Relaxed structures from a DFT study of interstitial C at the 30° Shockley partial in C (Fd-3m)

They can include metastable forms and reference structures, such as a clean host or a free molecule. Learned potentials proposed many of the starting structures, and made any amorphous part.

The defect in the dipole's cell (C577, charge +2, net moment 1 μB), relaxed in r2SCAN:
577
Lattice="13.4648 -12.3769 0.6472 12.7765 12.3769 -0.4994 0 0 10.0687" pbc="T T T"
C 7.852 5.917 -0.192
C 10.811 3.851 -0.064
C 16.62 4.382 -0.076
C 12.256 5.908 -0.057
C 16.609 5.914 -0.085
C 9.326 6.428 -0.12
C 18.054 6.434 -0.125
C 9.344 7.984 -0.112
C 9.4 1.784 -0.03
C 13.774 1.8 0.005
C 10.846 2.31 -0.023
C 15.211 2.32 -0.017
C 15.18 3.86 -0.047
C 12.266 4.366 -0.049
C 13.711 6.42 -0.05
C 13.72 7.962 -0.032
C 10.821 8.487 -0.041
C 15.17 8.471 -0.041
C 10.864 10.033 0.032
C 15.194 10.011 -0.002
C 12.336 10.549 0.041
C 8.113 -0.29 0.131
C 9.506 0.239 0.072
C 8.139 -1.851 0.206
C 6.734 -3.939 0.315
C 19.784 -3.889 0.316
C 6.732 -2.452 0.305
C 5.278 -4.426 0.377
C 3.851 -1.859 0.471
C 3.885 -0.28 0.564
C 2.504 0.252 0.63
C 2.628 1.817 0.748
C 25.883 -0.258 0.78
C 24.467 0.277 0.83
C 4.128 2.317 0.804
C 4.158 3.864 0.86
C 21.673 2.414 1.024
C 21.683 3.928 1.024
C 5.642 4.359 0.97
C 7.121 6.456 1.024
C 21.616 -1.438 1.102
C 21.584 -0.045 1.061
C 20.23 1.932 1.141
C 8.605 3.844 1.13
C 18.787 4.416 1.116
C 18.78 5.935 1.111
C 6.024 -0.434 1.202
C 7.18 1.746 1.151
C 15.949 1.811 1.242
C 8.636 2.296 1.181
C 17.377 2.34 1.2
C 13.002 3.854 1.22
C 17.351 3.879 1.171
C 10.068 4.365 1.171
C 14.449 4.369 1.212
C 10.062 5.914 1.159
C 14.437 5.908 1.204
C 11.527 6.424 1.197
C 15.884 6.422 1.186
C 11.543 7.969 1.22
C 15.889 7.955 1.197
C 13.005 8.48 1.238
C 14.575 -0.256 1.323
C 18.907 -0.206 1.296
C 7.345 0.204 1.35
C 11.656 0.252 1.327
C 16.008 0.266 1.295
C 11.591 1.796 1.26
C 13.035 2.312 1.252
C 13.044 10.025 1.289
C 14.497 10.538 1.285
C 11.752 -10.528 1.405
C 13.208 -10.022 1.399
C 13.24 -8.479 1.438
C 14.7 -7.974 1.449
C 13.23 -3.858 1.436
C 13.195 -2.316 1.4
C 17.58 -2.301 1.449
C 10.285 -1.813 1.415
C 14.636 -1.8 1.387
C 19.032 -1.751 1.439
C 10.224 -0.27 1.356
C 10.353 -7.948 1.483
C 10.353 -6.419 1.487
C 14.709 -6.429 1.463
C 11.8 -5.908 1.463
C 16.17 -5.922 1.488
C 11.785 -4.371 1.45
C 16.158 -4.373 1.473
C 8.884 -3.878 1.498
C 17.618 -3.855 1.504
C 8.858 -2.342 1.464
C 20.214 0.474 1.528
C 19.113 -6.449 1.605
C 7.454 -5.931 1.565
C 7.448 -4.412 1.559
C 6.007 -1.907 1.552
C 20.588 -4.337 1.654
C 4.556 -3.915 1.66
C 4.571 -2.391 1.675
C 22.098 -3.836 1.779
C 4.737 0.215 1.796
C 1.787 -0.268 1.873
C 0.371 0.263 1.916
C 22.295 -2.273 1.993
C 23.718 -1.791 2.006
C 23.776 -0.214 2.097
C 4.864 1.767 2.059
C 22.407 0.391 2.209
C 22.41 1.919 2.252
C 6.383 2.249 2.299
C 6.383 3.826 2.278
C 7.856 4.358 2.345
C 20.958 4.437 2.306
C 7.856 5.926 2.324
C 19.501 2.469 2.381
C 19.5 3.951 2.365
C 16.623 4.381 2.441
C 16.611 5.915 2.432
C 9.329 6.436 2.396
C 18.056 6.434 2.392
C 9.349 7.993 2.417
C 18.125 0.286 2.523
C 9.391 1.783 2.49
C 13.777 1.801 2.521
C 18.097 1.853 2.46
C 10.843 2.307 2.494
C 15.214 2.319 2.5
C 10.81 3.851 2.453
C 15.182 3.86 2.47
C 12.266 4.366 2.468
C 12.257 5.909 2.461
C 13.712 6.421 2.467
C 13.724 7.963 2.486
C 10.832 8.491 2.484
C 15.176 8.473 2.476
C 15.209 10.017 2.515
C 13.916 -10.545 2.643
C 12.457 -1.804 2.648
C 12.403 -0.26 2.594
C 16.729 -0.242 2.576
C 9.466 0.241 2.602
C 13.837 0.257 2.573
C 10.915 10.041 2.575
C 12.359 10.55 2.583
C 11.064 -9.982 2.699
C 15.386 -10.034 2.661
C 11.079 -8.455 2.724
C 15.423 -8.49 2.708
C 12.525 -7.955 2.708
C 12.529 -6.418 2.718
C 13.981 -5.911 2.717
C 9.615 -4.381 2.745
C 13.967 -4.37 2.704
C 11.054 -3.861 2.709
C 15.419 -3.857 2.71
C 11.022 -2.322 2.674
C 15.383 -2.314 2.668
C 8.116 -1.833 2.728
C 16.829 -1.788 2.668
C 8.022 -0.299 2.659
C 16.898 -7.988 2.752
C 8.181 -6.427 2.803
C 16.908 -6.435 2.765
C 9.627 -5.911 2.758
C 18.38 -5.922 2.826
C 18.377 -4.357 2.802
C 6.715 -3.896 2.836
C 6.699 -2.351 2.826
C 19.877 -2.262 2.835
C 5.275 -4.417 2.895
C 19.86 -3.823 2.866
C 3.886 -1.858 2.986
C 3.991 -0.299 3.068
C 2.553 0.247 3.131
C 21.438 -1.737 3.173
C 20.268 0.455 3.203
C 25.888 -0.254 3.317
C 2.641 1.813 3.259
C 4.133 2.31 3.316
C 21.597 -0.174 3.387
C 24.475 0.289 3.364
C 4.163 3.862 3.374
C 21.68 2.428 3.525
C 21.685 3.937 3.542
C 5.643 4.358 3.484
C 7.12 6.448 3.544
C 20.255 1.926 3.562
C 8.601 3.841 3.646
C 18.785 4.42 3.646
C 18.779 5.937 3.637
C 7.158 1.739 3.677
C 8.629 2.289 3.699
C 17.374 2.341 3.723
C 13.002 3.854 3.736
C 17.35 3.88 3.694
C 10.068 4.362 3.686
C 14.449 4.369 3.728
C 10.062 5.912 3.674
C 14.437 5.907 3.721
C 11.528 6.421 3.714
C 15.884 6.421 3.704
C 11.546 7.966 3.738
C 15.887 7.953 3.717
C 14.572 -0.255 3.847
C 18.966 -0.2 3.756
C 11.66 0.252 3.835
C 16.002 0.266 3.822
C 11.593 1.795 3.774
C 15.947 1.811 3.765
C 13.036 2.312 3.768
C 13.009 8.478 3.757
C 13.058 10.024 3.811
C 14.506 10.538 3.805
C 11.759 -10.522 3.932
C 13.212 -10.018 3.922
C 13.195 -2.316 3.917
C 10.286 -1.813 3.926
C 14.637 -1.8 3.905
C 10.231 -0.269 3.863
C 7.268 0.203 3.934
C 13.242 -8.476 3.957
C 14.703 -7.97 3.967
C 10.354 -7.943 4.001
C 10.354 -6.416 4.006
C 14.712 -6.426 3.98
C 11.801 -5.907 3.981
C 16.175 -5.917 4.005
C 11.785 -4.37 3.968
C 16.165 -4.367 3.989
C 8.884 -3.879 4.009
C 13.231 -3.857 3.953
C 17.632 -3.845 4.02
C 8.859 -2.342 3.975
C 17.604 -2.293 3.965
C 19.081 -1.738 3.98
C 19.116 -6.45 4.121
C 7.454 -5.93 4.077
C 7.448 -4.412 4.067
C 20.596 -4.36 4.181
C 4.552 -3.918 4.183
C 4.561 -2.398 4.213
C 5.982 -1.904 4.163
C 22.08 -3.863 4.309
C 22.129 -2.307 4.407
C 1.801 -0.269 4.383
C 4.657 0.22 4.38
C 0.384 0.263 4.425
C 23.626 -1.805 4.473
C 5.968 -0.432 4.526
C 23.704 -0.237 4.605
C 4.842 1.775 4.588
C 22.26 0.318 4.679
C 22.359 1.873 4.747
C 6.375 2.258 4.819
C 6.378 3.826 4.795
C 20.96 4.427 4.824
C 7.854 5.914 4.84
C 19.536 2.358 4.889
C 19.519 3.903 4.879
C 7.854 4.353 4.862
C 16.609 5.915 4.95
C 9.328 6.424 4.91
C 18.053 6.435 4.911
C 9.343 7.976 4.928
C 18.211 0.297 5.031
C 9.4 1.783 5.003
C 13.773 1.801 5.038
C 18.118 1.833 4.972
C 10.847 2.308 5.009
C 15.21 2.32 5.017
C 10.812 3.848 4.968
C 15.179 3.86 4.987
C 12.267 4.365 4.984
C 16.62 4.382 4.958
C 12.257 5.906 4.977
C 13.712 6.419 4.985
C 13.722 7.96 5.004
C 10.82 8.484 4.994
C 15.171 8.47 4.995
C 15.197 10.011 5.037
C 12.395 -0.26 5.111
C 16.765 -0.244 5.081
C 9.506 0.238 5.106
C 13.828 0.256 5.09
C 10.866 10.031 5.062
C 12.337 10.547 5.083
C 13.922 -10.545 5.159
C 11.041 -10.007 5.214
C 15.39 -10.035 5.177
C 11.067 -8.468 5.241
C 15.425 -8.491 5.223
C 12.52 -7.962 5.225
C 12.526 -6.422 5.235
C 13.98 -5.913 5.233
C 13.967 -4.37 5.219
C 11.052 -3.861 5.227
C 15.421 -3.857 5.225
C 11.018 -2.322 5.191
C 15.385 -2.312 5.181
C 8.139 -1.851 5.24
C 12.453 -1.804 5.164
C 16.838 -1.788 5.179
C 8.113 -0.291 5.165
C 16.898 -7.991 5.267
C 8.178 -6.428 5.322
C 16.908 -6.437 5.281
C 9.625 -5.912 5.277
C 18.378 -5.927 5.341
C 9.611 -4.381 5.263
C 18.374 -4.362 5.318
C 6.732 -2.452 5.34
C 5.278 -4.426 5.413
C 6.734 -3.938 5.35
C 19.849 -3.832 5.384
C 19.85 -2.255 5.362
C 3.853 -1.859 5.508
C 21.378 -1.769 5.632
C 3.886 -0.28 5.6
C 2.505 0.251 5.667
C 25.882 -0.26 5.816
C 2.629 1.816 5.783
C 4.127 2.315 5.839
C 21.506 -0.214 5.931
C 24.462 0.271 5.859
C 4.158 3.861 5.894
C 21.667 2.394 6.05
C 5.639 4.354 6.002
C 21.68 3.918 6.059
C 18.78 5.934 6.147
C 7.114 6.435 6.057
C 6.025 -0.435 6.237
C 7.18 1.744 6.184
C 20.23 1.906 6.163
C 8.636 2.293 6.214
C 17.375 2.341 6.234
C 8.605 3.838 6.162
C 17.35 3.879 6.205
C 10.07 4.357 6.201
C 14.449 4.369 6.246
C 18.786 4.414 6.152
C 10.063 5.898 6.187
C 14.437 5.907 6.239
C 11.526 6.418 6.229
C 15.884 6.421 6.221
C 15.889 7.955 6.233
C 18.888 -0.209 6.337
C 16.003 0.267 6.327
C 11.591 1.795 6.294
C 15.946 1.812 6.276
C 13.035 2.312 6.286
C 13.002 3.853 6.254
C 11.539 7.964 6.252
C 13.001 8.477 6.273
C 13.035 10.022 6.325
C 14.492 10.537 6.323
C 11.751 -10.536 6.44
C 13.208 -10.025 6.434
C 13.191 -2.316 6.431
C 10.284 -1.813 6.449
C 14.631 -1.801 6.416
C 10.224 -0.27 6.39
C 14.571 -0.255 6.355
C 7.345 0.203 6.384
C 11.656 0.252 6.361
C 13.239 -8.482 6.473
C 10.35 -7.954 6.518
C 14.7 -7.975 6.483
C 10.351 -6.422 6.522
C 14.708 -6.43 6.496
C 11.798 -5.91 6.498
C 16.17 -5.923 6.521
C 11.784 -4.372 6.484
C 16.157 -4.374 6.503
C 8.884 -3.879 6.533
C 13.228 -3.859 6.468
C 17.618 -3.855 6.534
C 8.857 -2.342 6.499
C 17.581 -2.304 6.48
C 19.039 -1.758 6.505
C 20.211 0.428 6.507
C 19.111 -6.458 6.637
C 7.454 -5.931 6.602
C 7.447 -4.412 6.595
C 6.008 -1.907 6.588
C 20.586 -4.378 6.689
C 4.556 -3.915 6.695
C 4.572 -2.391 6.711
C 22.073 -3.887 6.808
C 4.736 0.213 6.831
C 22.106 -2.335 6.858
C 1.783 -0.271 6.909
C 0.363 0.258 6.95
C 23.61 -1.823 6.967
C 23.735 -0.257 7.098
C 4.862 1.764 7.094
C 22.354 0.275 7.171
C 22.388 1.856 7.255
C 6.381 2.245 7.333
C 6.38 3.817 7.311
C 20.957 4.427 7.338
C 19.502 2.447 7.407
C 19.501 3.937 7.397
C 7.853 4.345 7.378
C 7.85 5.902 7.354
C 9.328 6.404 7.418
C 18.056 6.433 7.427
C 9.341 7.937 7.424
C 9.391 1.782 7.525
C 18.092 1.849 7.491
C 10.843 2.306 7.529
C 15.213 2.319 7.534
C 10.81 3.849 7.487
C 15.181 3.86 7.504
C 12.266 4.365 7.502
C 16.622 4.381 7.476
C 12.256 5.907 7.494
C 16.61 5.914 7.467
C 13.711 6.42 7.502
C 13.721 7.962 7.519
C 10.812 8.474 7.509
C 15.175 8.473 7.51
C 15.206 10.016 7.549
C 12.401 -0.26 7.628
C 16.715 -0.243 7.606
C 9.466 0.241 7.637
C 13.835 0.257 7.606
C 18.109 0.287 7.552
C 13.776 1.801 7.556
C 10.839 10.022 7.578
C 12.319 10.543 7.602
C 13.912 -10.55 7.678
C 11.047 -10.014 7.725
C 15.384 -10.037 7.695
C 15.42 -8.494 7.742
C 12.518 -7.966 7.741
C 13.976 -5.916 7.75
C 13.961 -4.374 7.735
C 11.053 -3.863 7.743
C 15.41 -3.862 7.739
C 11.021 -2.323 7.708
C 15.365 -2.317 7.692
C 12.455 -1.804 7.681
C 16.798 -1.795 7.687
C 8.022 -0.299 7.694
C 11.068 -8.473 7.756
C 16.893 -7.994 7.785
C 8.181 -6.433 7.837
C 12.524 -6.425 7.751
C 16.901 -6.443 7.797
C 9.626 -5.915 7.793
C 9.614 -4.383 7.779
C 18.359 -4.377 7.829
C 19.81 -2.283 7.841
C 8.117 -1.833 7.762
C 18.37 -5.937 7.856
C 5.275 -4.418 7.93
C 6.715 -3.896 7.871
C 19.831 -3.856 7.885
C 6.699 -2.351 7.861
C 3.885 -1.858 8.021
C 21.364 -1.81 8.067
C 3.989 -0.3 8.103
C 2.549 0.245 8.165
C 20.256 0.413 8.219
C 25.864 -0.264 8.343
C 2.638 1.81 8.293
C 21.565 -0.243 8.388
C 24.442 0.263 8.386
C 4.13 2.306 8.351
C 4.158 3.855 8.408
C 21.674 2.394 8.544
C 5.636 4.348 8.518
C 20.252 1.894 8.589
C 21.683 3.918 8.568
C 7.104 6.419 8.571
C 7.157 1.738 8.712
C 8.628 2.288 8.735
C 8.6 3.838 8.682
C 17.35 3.878 8.728
C 10.067 4.359 8.723
C 18.787 4.413 8.677
C 10.061 5.906 8.709
C 18.78 5.934 8.67
C 11.526 6.42 8.747
C 15.883 6.421 8.738
C 18.936 -0.216 8.776
C 11.593 1.796 8.81
C 15.946 1.811 8.8
C 13.036 2.312 8.803
C 17.374 2.34 8.757
C 13.002 3.854 8.771
C 14.449 4.369 8.763
C 14.437 5.907 8.756
C 11.54 7.966 8.768
C 15.887 7.953 8.75
C 13.003 8.478 8.787
C 13.038 10.022 8.835
C 14.496 10.537 8.832
C 14.63 -1.801 8.938
C 10.231 -0.269 8.898
C 14.569 -0.256 8.882
C 11.659 0.252 8.871
C 15.998 0.266 8.855
C 11.744 -10.541 8.959
C 13.202 -10.028 8.953
C 13.235 -8.484 8.99
C 10.35 -7.955 9.032
C 14.697 -7.977 9
C 10.352 -6.422 9.038
C 14.705 -6.433 9.014
C 11.798 -5.911 9.015
C 16.165 -5.927 9.038
C 11.784 -4.373 9.002
C 16.149 -4.379 9.018
C 8.884 -3.879 9.044
C 13.228 -3.859 8.987
C 17.6 -3.864 9.042
C 8.86 -2.342 9.01
C 13.192 -2.317 8.951
C 17.537 -2.307 8.964
C 10.286 -1.813 8.961
C 18.959 -1.776 8.953
C 7.268 0.202 8.969
C 7.454 -5.933 9.11
C 7.448 -4.413 9.101
C 19.104 -6.47 9.153
C 20.564 -4.411 9.194
C 4.552 -3.918 9.217
C 4.561 -2.398 9.246
C 5.982 -1.904 9.197
C 22.067 -3.956 9.287
C 22.052 -2.46 9.272
C 1.794 -0.271 9.413
C 4.656 0.22 9.414
C 23.572 -1.832 9.504
C 0.374 0.259 9.454
C 5.968 -0.432 9.559
C 23.681 -0.254 9.64
C 4.841 1.775 9.623
C 22.262 0.31 9.715
C 22.357 1.869 9.776
C 6.378 3.826 9.831
C 6.375 2.258 9.855
C 19.538 2.351 9.923
C 19.521 3.898 9.909
C 7.854 4.354 9.899
C 20.961 4.422 9.853
C 18.12 1.83 10.005
C 12.395 -0.26 10.147
C 16.764 -0.245 10.116
C 13.829 0.256 10.126
C 18.214 0.295 10.061
C 13.916 -10.549 10.191
C 11.037 -10.013 10.244
C 15.386 -10.039 10.21
C 11.019 -2.322 10.226
C 15.377 -2.313 10.217
C 19.635 -2.313 10.242
C 21.016 -2.053 10.18
C 12.454 -1.804 10.2
C 16.821 -1.789 10.208
C 11.064 -8.471 10.273
C 15.42 -8.496 10.257
C 12.518 -7.965 10.258
C 16.892 -7.997 10.301
C 12.524 -6.424 10.269
C 16.898 -6.449 10.315
C 9.625 -5.914 10.309
C 13.978 -5.915 10.268
C 9.612 -4.382 10.296
C 13.964 -4.372 10.255
C 18.338 -4.397 10.346
C 11.052 -3.862 10.261
C 15.416 -3.859 10.26
C 8.179 -6.431 10.353
C 18.361 -5.946 10.374
